Computed values

We ran HSE06 ΔSCF on r²SCAN geometries on a P–C defect pair (P(In)–C(P)) in indium phosphide InP (charge +1, atom: P with 1 C at 1.78 Å and 3 P at 2.30 Å, part of the defect) (remark: such values missed their lab check, which had only other elements; one k-point can split like atoms by about 0.3 eV) and found that its core-level P 2p binding-energy shift (relative to the perfect crystal) is 3.48 eV.